Calculated properties

We ran r²SCAN on Cu2LaSi2 (100) [I4/mmm, tetragonal] (thickness t = 6.2 Å) (remark: doubtful) and found that its density of electronic states g(E) within roughly 0.2 eV on either side of the Fermi level is 0.563 states/eV per atom.
When ordered Al0.5Ga0.5As (11-20) [P3m1, trigonal] (thickness t = 16.0 Å) is calculated with HSE06@PBE, the electron affinity χ is 3.75 eV.
When a Se-for-Sb substitution (Se_Sb) in In3P2Sb [P3m1, trigonal] (1 of 4 replaced) is calculated with GGA-PBE, the unit cell dimension a is 4.364 Å, the lattice parameter c is 10.73 Å, the average distance from the dopant site to its 4 nearest neighbors is 2.789 Å and the relative change in volume per atom is -0.439 %.
We ran GGA-PBEsol on Ni2PtCoSi4 [Pm, monoclinic] and found that its density of electronic states g(E) within roughly 0.4 eV on either side of the Fermi level is 0.288 states/eV per atom, its G_VRH is 94.08 GPa, its VRH-averaged elastic modulus E is 243.1 GPa and its Poisson's ratio (Voigt–Reuss–Hill average) is 0.292.